orthorhombic TiNbMo2 (space group Imm2, orthorhombic); GGA-PBE; density of states within about 0.2 eV of the Fermi level: 0.839 states/eV per atom; mean Fermi velocity: 4.388 10⁵ m/s
Ni2GeSi (space group Pmc21), (010) surface, 11.2 Å film; r²SCAN; density of states within about 0.2 eV of the Fermi level: 0.472 states/eV per atom
hexagonal AuAg3 (space group P6_3/mmc, hexagonal), (0001) face, 4.8 Å film; WC (remark: doubtful); density of states within about 0.2 eV of the Fermi level: 0.277 states/eV per atom
RuTi (space group Pm-3m); DFT-LDA; density of states within about 0.2 eV of the Fermi level: 0.260 states/eV per atom; mean Fermi velocity: 7.523 10⁵ m/s
tetragonal Ti2PdZn (space group P4/mmm, tetragonal), (110) face, 9.0 Å film; revPBE; density of states within about 0.2 eV of the Fermi level: 1.501 states/eV per atom
zirconium disilicide (ZrSi2), (001) thin film, about 9 Å thick, with Hf for the outermost Zr; GGA-PBE; density of states within about 0.2 eV of the Fermi level: 0.377 states/eV per atom
orthorhombic titanium monosilicide (TiSi) (space group Cmmm, orthorhombic); DFT-LDA; density of states within about 0.2 eV of the Fermi level: 0.588 states/eV per atom; mean Fermi velocity: 4.332 10⁵ m/s
C40 NbSi2 (space group P6222), (0001) surface, 6.6 Å film; GGA-PBE; density of states within about 0.2 eV of the Fermi level: 0.879 states/eV per atom
Mo3Ni (space group Pm-3m), (111) surface, 8.8 Å film; GGA-PBE; density of states within about 0.2 eV of the Fermi level: 1.244 states/eV per atom
orthorhombic TiNiSi2 (space group Pmmn, orthorhombic), (100) face, 5.8 Å film; GGA-PBE; density of states within about 0.2 eV of the Fermi level: 0.537 states/eV per atom
rhombohedral Sn2CGe (space group R3m, rhombohedral); GGA-PBEsol; density of states within about 0.2 eV of the Fermi level: 0.194 states/eV per atom; mean Fermi velocity: 4.361 10⁵ m/s
hexagonal NiPt (space group P-6m2, hexagonal), (11-20) face, 9.4 Å film; vdW-DF-cx; density of states within about 0.2 eV of the Fermi level: 1.645 states/eV per atom; spin polarisation near the Fermi level: -59.37 %; largest spin moment on one atom: 0.795 μB
rhombohedral Ti2PbBiO6 (space group R3, rhombohedral), 2D form, 2 layers; GGA-PBE; density of states within about 0.2 eV of the Fermi level: 0.145 states/eV per atom
orthorhombic TiWSi4 (space group F222, orthorhombic), (110) face, 6.1 Å film; GGA-PBE; density of states within about 0.2 eV of the Fermi level: 0.608 states/eV per atom
rock-salt holmium(III) nitride, (001) face, 4.8 Å film; GGA-PBE; density of states within about 0.2 eV of the Fermi level: 2.096 states/eV per atom; spin polarisation near the Fermi level: -97.78 %; largest spin moment on one atom: 3.956 μB
titanium(II) hydride (TiH2), (101) thin film, about 8 Å thick, with Cl for the outermost H; GGA-PBEsol; density of states within about 0.2 eV of the Fermi level: 0.426 states/eV per atom
MoFe2B4, (001) thin film, about 12 Å thick, with Os for the outermost Fe; r²SCAN; density of states within about 0.2 eV of the Fermi level: 0.370 states/eV per atom; spin polarisation near the Fermi level: -29.52 %; largest spin moment on one atom: 0.993 μB
trigonal NiAuSn2 (space group P-3m1, trigonal), (11-20) face, 8.4 Å film; DFT-LDA; density of states within about 0.2 eV of the Fermi level: 0.729 states/eV per atom
orthorhombic TiVGe4 (space group F222, orthorhombic), (110) face, 8.6 Å film; GGA-PBE; density of states within about 0.2 eV of the Fermi level: 0.611 states/eV per atom; spin polarisation near the Fermi level: 9.63 %; largest spin moment on one atom: 1.427 μB
ordered In0.5Ga0.5Bi, (001) thin film, about 15 Å thick, with Sb for the outermost Bi; GGA-PBEsol (remark: doubtful); density of states within about 0.2 eV of the Fermi level: 0.375 states/eV per atom
hexagonal titanium monosulphide (TiS) (space group P-6m2, hexagonal), (11-20) face, 11.2 Å film; PW91; density of states within about 0.2 eV of the Fermi level: 0.805 states/eV per atom
hexagonal TaAl (space group P-6m2, hexagonal); WC; density of states within about 0.2 eV of the Fermi level: 0.501 states/eV per atom; mean Fermi velocity: 5.781 10⁵ m/s
orthorhombic Ta3Ge2Si4 (space group C222, orthorhombic), (001) face, 20.0 Å film; GGA-PBE; density of states within about 0.2 eV of the Fermi level: 0.557 states/eV per atom
tetragonal Fe5Co4Ni (space group P4/mmm, tetragonal), (110) face, 7.9 Å film; GGA-PBEsol; density of states within about 0.2 eV of the Fermi level: 0.721 states/eV per atom; spin polarisation near the Fermi level: -53.47 %; largest spin moment on one atom: 2.887 μB